Computed values

F2OSe in Pca21, orthorhombic by r2SCAN+rVV10 -> Se 4p electron count per atom (filled states) 1.9, band center ε_4p − E_VBM of occupied Se states -4.91 eV, O 2p electron count per atom (filled states) 4.8, band center ε_2p − E_VBM of occupied O states -2.11 eV, F 2p electron count per atom (filled states) 5.5, band center ε_2p − E_VBM of occupied F states -3.71 eV
AuZn2 in I4/mmm, tetragonal by r²SCAN -> ⟨q_Bader⟩(Au) -0.81 e, ⟨q_Bader⟩(Zn) 0.40 e
C2H6NiO6 in P21/c, monoclinic by r2SCAN+U+rVV10 -> ratio of bulk to shear moduli (K/G) 2.32, speed of sound (longitudinal) 4.99 km s⁻¹, transverse sound velocity 2.61 km s⁻¹, average acoustic velocity 2.92 km s⁻¹, Debye characteristic temperature 419 K, minimal lattice thermal conductivity (k_min) 1.3 W/m·K
ZrMn12 in C2 by r²SCAN -> ⟨q_Bader⟩(Zr) 1.44 e, ⟨q_Bader⟩(Mn) -0.12 e
Na2HfBr6 in P-31m by r2SCAN+rVV10 -> density-of-states mass of conduction electrons 10 m_e, effective density of states in the conduction band at 300 K 8.3e+20 per cm³, spacing of the two lowest CBs 0.00 eV, hole mass 1.3 m_e, density-of-states mass md* for holes 2.3 m_e, NV (300 K) 8.9e+19 per cm³
Ag5F6Na in C2/m, monoclinic by r2SCAN shifted to the HSE06 gap -> calculated optical absorption onset relative to Eg 1.15 eV, lowest photon energy with direct absorption coefficient α_dir ≥ 10 μm⁻¹ 3.61 eV, direct absorption coefficient at 589 nm 0.43 per μm, limiting efficiency of a 0.5-micrometre-thick solar cell based on the direct absorption spectrum 11.9 %
Ga2Pd8Sn in C2/m, monoclinic by r²SCAN -> ⟨q_Bader⟩(Pd) -0.27 e, ⟨q_Bader⟩(Ga) 0.69 e, ⟨q_Bader⟩(Sn) 0.80 e
CCoMn2Sn in C2/m, monoclinic by r²SCAN -> largest spin magnetic moment in an atom-centered sphere 2.90 Bohr magnetons
Al2InMgSr in Imm2, orthorhombic by r²SCAN -> imaginary part of the dielectric constant due to interband transitions at 3 eV 20, imaginary part of the dielectric constant due to interband transitions at 5 eV 3.5
Ba2O6SnV in I4/mmm, tetragonal by r2SCAN+U -> Néel transition temperature 4.4 K, TMF 11 K, θCW -11 K, magnon energy bandwidth 5.7 meV, maximum magnon propagation speed 3.5 km s⁻¹
AgGa5Se8 in C2, monoclinic by r²SCAN -> Ag 4d electron count per atom (filled states) 9.8, band center ε_4d − E_VBM of occupied Ag states -3.08 eV, Ga 4s electron count per atom (filled states) 1.0, band center ε_4s − E_VBM of occupied Ga states -7.41 eV, Ga 4p electron count per atom (filled states) 1.7, Se 4p electron count per atom (filled states) 4.5
Ag3Au2Ga in Pmm2, orthorhombic by r²SCAN -> imaginary part of the dielectric constant due to interband transitions at 0.5 eV 88, imaginary part of the dielectric constant due to interband transitions at 0.75 eV 66, imaginary part of the dielectric constant due to interband transitions at 1 eV 49, imaginary part of the dielectric constant due to interband transitions at 1.25 eV 28, imaginary part of the dielectric constant due to interband transitions at 1.5 eV 17, imaginary part of the dielectric constant due to interband transitions at 2 eV 9.9
FeO8PbSe2 in C2/m, monoclinic by r2SCAN+U -> net spin moment 0.00 μB/atom
As2Cs2F10O in P21/m, monoclinic by r²SCAN -> average Bader volume of Cs 36.0 Å^3, average Bader volume of As 5.2 Å^3, average Bader volume of O 13.5 Å^3, average Bader volume of F 15.4 Å^3
Cl8Co2CsSc in C2/m, monoclinic by r2SCAN+U+rVV10 -> average cobalt spin moment with its induced spin polarisation included 3 Bohr magnetons
scheelite O4SrW in I41/a, tetragonal by r²SCAN -> W 5d electron count per atom (filled states) 3.1, band center ε_5d − E_VBM of occupied W states -3.47 eV, O 2p electron count per atom (filled states) 4.9, band center ε_2p − E_VBM of occupied O states -1.87 eV
Al2Cu3Zn in P4/mmm, tetragonal by r²SCAN -> G 50.5 GPa, modulus of elasticity in tension 135 GPa, Poisson's ratio (μ) 0.34, theoretical density 6.75 g/cc, bulk modulus (K) 137 GPa, elastic anisotropy (universal index) 6.2
NiMn2Se3 in P21/m by r2SCAN+rVV10 -> closest Ni–Se contact distance 2.36 Å, closest Mn–Se contact distance 2.45 Å
In3Zr2 in P4/m, tetragonal by r²SCAN -> bulk elastic modulus 94 GPa
NiPd2Ta in Pmmn, orthorhombic by r²SCAN -> unscreened Drude plasma frequency ħω_p 3.87 eV, minimum unscreened ħω_p over polarizations 3.15 eV, lowest bulk plasmon energy 9.83 eV, solar absorptivity of the opaque material 44 %, light transmittance τv of a 10 nm layer 15 %, energy width ΔE of the hyperbolic window 0.00 eV
In2IrMg8 in Immm, orthorhombic by r²SCAN -> unscreened Drude plasma frequency ħω_p 5.12 eV, minimum unscreened ħω_p over polarizations 4.99 eV, lowest bulk plasmon energy 11.89 eV, plasmonic quality factor −ε1/ε2 at 633 nm 0.17, solar absorptivity of the opaque material 33 %, light transmittance τv of a 10 nm layer 15 %
Ba2AlBiAs in P21/m by r2SCAN+rVV10 -> imaginary part of the dielectric constant due to interband transitions at 0.5 eV 1.6, imaginary part of the dielectric constant due to interband transitions at 0.75 eV 3.8, imaginary part of the dielectric constant due to interband transitions at 1 eV 7.3, imaginary part of the dielectric constant due to interband transitions at 1.25 eV 7.2, imaginary part of the dielectric constant due to interband transitions at 1.5 eV 5.7, imaginary part of the dielectric constant due to interband transitions at 2 eV 6.0
CrGaMn in I4mm, tetragonal by r²SCAN -> largest spin magnetic moment in an atom-centered sphere 3.50 Bohr magnetons
Zr3Ti3N in Fd-3m by r²SCAN -> electric field gradient (EFG) Vzz at zirconium nuclei 10.1 ×10²¹ V/m², (Vxx − Vyy)/Vzz at the Zr site 0.69, magnitude of CQ(Zr) 43.2 MHz, highest Zr NQR frequency 12.0 MHz, electric field gradient (EFG) Vzz at nitrogen nuclei 0.46 ×10²¹ V/m², (Vxx − Vyy)/Vzz at the N site 0.00
Cu5Zn in C2/m, monoclinic by r²SCAN -> imaginary part of the dielectric constant due to interband transitions at 0.5 eV 42, imaginary part of the dielectric constant due to interband transitions at 0.75 eV 11, imaginary part of the dielectric constant due to interband transitions at 1 eV 5.0, imaginary part of the dielectric constant due to interband transitions at 1.25 eV 2.8, imaginary part of the dielectric constant due to interband transitions at 1.5 eV 1.8, imaginary part of the dielectric constant due to interband transitions at 2 eV 4.3
CsNpO6Sb in Imma, orthorhombic by r2SCAN+U -> Cs 5p electron count per atom (filled states) 6.0, band center ε_5p − E_VBM of occupied Cs states -6.40 eV, Np 6d electron count per atom (filled states) 1.7, band center ε_6d − E_VBM of occupied Np states -3.36 eV, Np 5f electron count per atom (filled states) 3.5, band center ε_5f − E_VBM of occupied Np states -1.58 eV
Ir2Rh4W in C2/m, monoclinic by r²SCAN -> imaginary part of the dielectric constant due to interband transitions at 0.5 eV 214, imaginary part of the dielectric constant due to interband transitions at 0.75 eV 127, imaginary part of the dielectric constant due to interband transitions at 1 eV 89, imaginary part of the dielectric constant due to interband transitions at 1.25 eV 74, imaginary part of the dielectric constant due to interband transitions at 1.5 eV 56, imaginary part of the dielectric constant due to interband transitions at 2 eV 38
Ca3Rh2Si2 in Pbcm, orthorhombic by r²SCAN -> average Bader volume of Ca 14.3 Å^3, average Bader volume of Rh 26.4 Å^3, average Bader volume of Si 25.4 Å^3
Sn4V in Im-3m, cubic by r²SCAN -> real part of the relative permittivity at 633 nm -7.6, imaginary part of the dielectric function at 633 nm 21
AgCrO8P2 in P-1, triclinic by HSE -> largest magnitude of the magnetisation integrated over one Cr-centred atomic sphere 1.70 Bohr magnetons, largest magnitude of the magnetisation integrated over one Ag-centred atomic sphere 0.50 Bohr magnetons
DyMoC2 in Pnma by r²SCAN -> absorption cross section per particle volume (C_abs/V) for a small sphere immersed in water, 400 to 700 nm 14 μm²/μm³, absorption cross section per particle volume (C_abs/V) for a small sphere immersed in water, 700 to 1350 nm 5.7 μm²/μm³
BBa2Ge2Ir2 in C2/m, monoclinic by r²SCAN -> free-carrier plasma frequency 3.06 eV, rms Fermi velocity ⟨v_F²⟩^(1/2) 5.08 ×10⁵ m/s, product of resistivity and mean free path 27.9 ×10⁻¹⁶ Ω m², lowest free-carrier plasma energy 1.77 eV, largest principal value of ωp 4.24 eV, electrical resistivity times electron mean free path (ρ·λ) for transport along the best axis 15.1 ×10⁻¹⁶ Ω m²